Simulation summary

Calculations on an O atom (bonded to 1 In and 2 Ga; 3.56 Å from the defect) at interstitial H (charge -1; as a hydroxyl; nearest metals Ga at 2.4 Å, In at 2.6 Å, Ga at 2.7 Å, Ga at 2.9 Å and Zn at 3.1 Å) in amorphous InGaZnO4 (cooled at 3 K/ps) with r2SCAN (remark: not checked against measurements; a learned potential made the glass; metals trap two of the electrons, and in HSE06 such forms are almost never as stable as charge +1; without the cell's charged background, about 0.2 eV higher per unit of positive charge; with the core hole its sign may differ) yield an O 1s BE shift (initial state only) vs. mean O BE of the defect-free film of 0.41 eV and an initial-state oxygen 1s core-electron binding energy minus that of the same atom without the defect of 0.03 eV.